First-principles data

GeSb2Te4 (space group R-3m); PBEsol; lattice constant a 4.244 Å; lattice constant c 38.76 Å; density 6.811 g/cm³; mean distance to the nearest neighbour 2.980 Å; shortest distance between two atoms 2.931 Å; vs lab value: a = 4.25, c = 41 Å (trigonal), density 6.467 g/cm³ (stable, layered, calculated from lattice parameters)
ordered W0.5Mo0.5O3 (space group Pm), isolated sheet, 1L; LDA (remark: doubtful); ionization energy 9.1 eV
In3AlGa2N6 (space group P31m); PW91; computed band gap 0.7 eV
LaCuOSe (space group P4/nmm), (100) face, film thickness 6.0 Å; PBEsol; ionization energy 3.4 eV
ordered In0.5Al0.5P0.5As0.5 (space group P3m1), (11-20) face, film thickness 4.1 Å; PBE+D3(BJ); ionization energy 5.7 eV
LiCl (space group P3m1), Se substituting for Cl, 1 in 18; PBE; net spin moment of the cell 0.999 μB; largest spin moment on one atom 0.490 μB
AlSe (space group C2/m); r2SCAN+D4; volume 27 Å³ per atom
Te8I (space group P1), close pair; LDA (remark: doubtful: it includes the strain energy of another functional's geometry); interaction energy of the pair (negative for attraction) -0.380 eV
tetragonal BaTiO3 (space group P4mm); PBE; lattice constant a 3.996 Å; lattice constant c 4.227 Å; density 5.735 g/cm³; mean distance to the nearest neighbour 2.093 Å; mean distance from Ba to its 12 nearest neighbours 2.885 Å; vs lab value: a = 3.992 Å (perovskite), density 5.9 g/cm³ (single crystal, given as specific gravity)
anti-CdI2-type Ti2O, (10-10) face, film thickness 7.7 Å; PBE; density of states within about 0.2 eV of the Fermi level 1.440 states/eV per atom
LaCoSi (space group P4/nmm); vdW-DF-C09; density of states within about 0.2 eV of the Fermi level 0.605 states/eV per atom; spin polarisation near the Fermi level 23.15 %; largest spin moment on one atom 0.254 μB
o-HfO2 (space group Pca21), (100) face, film thickness 5.2 Å; PBEsol; electron affinity 3.4 eV; vs lab value: HfO2 (phase not stated): electron affinity 2.5 eV
CaTe, thin (110)-oriented layer, thickness of about 9 Å, with substitution of the outermost Ca by Cd; r²SCAN; electron affinity 5.2 eV
Ba3TaTi2O9 (space group Cmmm), neutral missing Ti atom (v_{Ti}), 30 atoms per supercell; PBEsol; density of states within about 0.4 eV of the Fermi level 0.359 states/eV per atom
Si2As3PO14 (space group P1); MACE-MPA-0 (machine-learned potential); shear modulus (Hill average) 73.34 GPa; Young's modulus (Hill average) 183.6 GPa; highest zone-centre vibration of the computed cell 1064 cm⁻¹; energy of mixing from SiP2O7 and SiAs2O7 in the P21/c structure 5.116 meV/atom; Poisson's ratio (Hill average) 0.252; longitudinal speed of sound in a polycrystal 7.358 km/s
delta′-Ti2N (space group I41/amd), (110) face, film thickness 5.8 Å; LDA (remark: doubtful: it includes the strain energy of another functional's geometry); surface energy 3.3 J/m²
ordered Ga0.5Al0.5P0.5Sb0.5 (space group I212121); PBE; lattice constant a 5.851 Å; lattice constant b 5.851 Å; lattice constant c 11.77 Å
CuO (space group P42/mmc), (101) face, film thickness 5.1 Å; rev-vdW-DF2 (remark: doubtful: it includes the strain energy of another functional's geometry); surface energy 0.7 J/m²
HfZrTiN3 (space group P3m1); PBEsol; density of states within about 0.4 eV of the Fermi level 0.337 states/eV per atom
KPt2Se3 (space group R-3m); LDA; computed band gap 0.8 eV
C11b WSi2; r2SCAN+rVV10; density of states within about 0.4 eV of the Fermi level 0.105 states/eV per atom
Si3C (space group P3m1); LDA; density of states within about 0.2 eV of the Fermi level 0.217 states/eV per atom; mean Fermi velocity 4.895 10⁵ m/s
CsRbI2, (11-20) film, about 11 Å thick ({110} on the underlying cubic axes), with Tl for the outermost Rb; PBE; electron affinity 1.9 eV
Sc3Al2N5 (space group Immm); PBE (remark: doubtful); electron effective mass 0.37 electron masses